{"formula": "CmSi2", "sg": "I41/amd", "case": "(001) surface, ending in Si over Cm", "xc": "r2SCAN", "work function [eV]": 4.55}
{"formula": "Co2MnAl", "sg": "Fm-3m", "case": "(110) surface, ending in Co2MnAl over Co2MnAl", "xc": "r2SCAN", "work function [eV]": 4.73}
{"formula": "Mg₃Pd₄Ga", "sg": "I4/mmm, tetragonal", "case": "(101) slab, terminated by half a plane of Mg over Pd", "xc": "r2SCAN", "work function [eV]": 3.86}
{"formula": "La5V3O7S6", "sg": "Pmmn", "case": "(011) surface, ending in LaOS over O", "xc": "r2SCAN", "work function [eV]": 3.91}
{"formula": "ScTi₄N₅", "sg": "Immm, orthorhombic", "case": "(011) slab, terminated by N over Ti, N, Ti, N, Ti, N and Ti", "xc": "r2SCAN", "work function [eV]": 3.84}
{"formula": "VW₂MnB₄", "sg": "Pmm2, orthorhombic", "case": "(010) slab, terminated by VMnB₂ over W₂B₂", "xc": "r2SCAN", "work function [eV]": 4.28}
{"formula": "rock-salt InAs", "case": "(111) slab, terminated by half a plane of As over In", "xc": "r2SCAN", "work function [eV]": 5.14, "measured": "InAs (phase not stated): work function 4.5 eV (2e+17 carriers per cm³, 4 K, electron field emission)"}
{"formula": "A15 Mo₃Ir", "case": "(111) slab, terminated by half a plane of Ir over 3 Mo", "xc": "r2SCAN", "work function [eV]": 4.27}